Q: What does r2SCAN meta-GGA give for rhombohedral CeFe2Rh13 [R-3m, No. 166]?
A: The net spin moment is 0.00 μB/atom.

Task: estimate the r2SCANh result for monoclinic La$_5$Lu$_3$Hf$_8$O$_{28}$ [Pm, no. 6].
Answer: net spin moment 0.00 μB/atom

Q: What does r2SCAN+U give for monoclinic NiTeO$_4$ [P2$_1$/c, no. 14]?
A: The ΔE$_f$ is -1.22 eV atom⁻¹.

Task: estimate the HSE06 hybrid DFT result for hexagonal RbScCl$_3$ [P6$_3$/mmc, no. 194].
Answer: computed E$_{gap}$ 0.00 eV

Task: estimate the r2SCAN meta-GGA result for tetragonal URh2Be2 [P4/nmm, No. 129].
Answer: maximum local moment m$_{max}$ 2.15 μB, magnetic polarization J 0.00 T, abs(P(E$_F$)) 0.0 % and energetic preference for ferromagnetism over the lowest-lying alternative ordering -11 meV per magnetic atom

Q: What does r2SCAN meta-GGA give for tetragonal Th$_2$GeO$_6$ [I4$_1$/acd, no. 142]?
A: The net spin moment is 0.00 μB/atom.

Task: estimate the r2SCAN+rVV10 result for cubic Rb$_2$ScInCl$_6$ [Fm$\bar{3}$m, no. 225].
Answer: volume per atom 31.8 Å3/atom

Q: What does r2SCAN+rVV10 give for tetragonal ordered Zr$_{0.5}$Ti$_{0.5}$FeSb [P$\bar{4}$m2, no. 115]?
A: The volume per atom is 18.7 Å3/atom.